Q: What does PET-OMat-S (machine-learned potential) give for trigonal B3 P2 Sb1 [#156] (+0.75% (0001) biaxial strain)?
A: The mean atomic volume is 14.1 A^3/atom.

Task: estimate the OFR2 result for trigonal C2 Hf1 Si1 [#156] (under uniaxial strain of -0.5% in the [0001] direction).
Answer: mean atomic volume 13.1 A^3/atom

Q: What does HSE06 give for hexagonal In1 S2 Sc1 [#194] (-4.5% (0001) biaxial strain)?
A: The mean atomic volume is 21.0 A^3/atom.

Task: estimate the r²SCAN+SOC result for tetragonal Pt1 Ti2 [#139].
Answer: mean atomic volume 15.8 A^3/atom

Task: estimate the PBEsol result for monoclinic Ga1 La1 Se2 [#4].
Answer: mean atomic volume 24.0 A^3/atom

Task: estimate the HSE06+D3 result for tetragonal ruthenium tetraoxide (RuO4) [#121] (P = 1.5 GPa).
Answer: mean atomic volume 14.9 A^3/atom

Q: What does LDA give for Ir2Ag [I4/mmm]?
A: The mean atomic volume is 14.6 A^3/atom.

Task: estimate the r²SCAN+rVV10 result for Bi4SeTe5 [R-3m] (-0.8% uniaxial strain along [1-100]).
Answer: mean atomic volume 33.9 A^3/atom